First-principles data

HSE06 run on monoclinic CoRbRhS3 [P21/m, monoclinic] finished: theoretical direct band gap = 2.25 eV
r2SCAN run on cubic AgAuMgY [F-43m, cubic] finished: imaginary part of the interband dielectric function at 3 eV = 8.0, imaginary part of the interband dielectric function at 5 eV = 7.2
r2SCAN+rVV10 run on rhombohedral Rb3S8TiU3 [R-3m, rhombohedral] finished: μ0M = 0.25 T, spin polarisation at the Fermi level = 100 %
HSE06 run on Ba5Hf4S13 [I4/mmm] finished: theoretical direct band gap = 1.77 eV, theoretical fundamental gap including spin–orbit effects = 1.38 eV, theoretical lowest direct bandgap including spin-orbit interaction = 1.67 eV